ScRh5Sb (P4/mmm, tetragonal) by PET-MAD-S 1.6 (machine-learned potential) => formation energy -0.4 eV per atom
GaB5N3As3 (Cm) by GGA-PBEsol => formation energy -0.3 eV per atom
WSn3S4Se4 (R3m, rhombohedral) by GGA-PBEsol => formation energy -0.4 eV per atom
ZrTi2Mo (P4/mmm) by r²SCAN => formation energy 0.0 eV per atom
Zr5Al2B3 (R-3m, rhombohedral) by r²SCAN+D3(BJ)-ATM => formation energy -0.4 eV per atom
Co2MnPd (P4/nmm) by MS1 (remark: doubtful: it includes the strain energy of another functional's geometry) => formation energy -0.1 eV per atom
Co6Cu (C2/m, monoclinic) by r²SCAN => formation energy 0.0 eV per atom
N2Se3O (Cc, monoclinic) by rev-vdW-DF2 => formation energy 0.4 eV per atom
Rb2CuMnCl6 (P-3m1, trigonal) by GGA-PBEsol (remark: doubtful) => formation energy -1.3 eV per atom
Ag2Li2MoO4 (C2/m, monoclinic) by HSE (remark: doubtful: it includes the strain energy of another functional's geometry) => formation energy -1.3 eV per atom
Mn2Pt3Ni3 (Cm, monoclinic) by PET-OMat-S (machine-learned potential) (remark: not the ground state) => formation energy -0.1 eV per atom
ScTaO4 (P1, triclinic) by MACE-MPA-0+D3(BJ) (machine-learned potential) => formation energy -3.4 eV per atom
BaPbRu2O6 (P3m1, trigonal) by SevenNet-0 (machine-learned potential) => formation energy -1.4 eV per atom
Hf2Ir2Co2ZnIn (P-4m2) by r²SCAN => formation energy -0.6 eV per atom
Hf2Nb2WC5 (R3m, rhombohedral), R3m order with 30% unlike pairs by GGA-PBEsol => formation energy -0.7 eV per atom
C12H16HgN2S8 (C2/m, monoclinic) by rVV10 => formation energy 0.0 eV per atom